{"compound": "hcp Ru (11-22)[1-100] symmetric tilt grain boundary containing H", "system": "A = 0.95 nm² per solute", "method": "RPBE", "remark": "only its sign in r2SCAN was checked against measurements", "change in Griffith work of interfacial separation per solute atom (Rice-Wang, negative if embrittling), solute at the energetically preferred site on either fracture surface [eV]": -0.84}